Calculated properties

compound	space group	method	bulk modulus B [GPa]
Y2HfIr4Ga3	P-4m2	r2SCAN	146
YPtGe2	Cmcm	r2SCAN	114
HfPt2Si	Cmcm	r2SCAN	223
Al3CaNi2	Cmcm	r2SCAN	91
AuPd2Zn9	P4/mmm	r2SCAN	127
Ba2Se2SiTe2	P2_1/m	r2SCAN+rVV10	30
Co3Dy2Si5	C2/c	r2SCAN	151
Ba2MnSe5Zr	Cmc2_1	r2SCAN+rVV10	43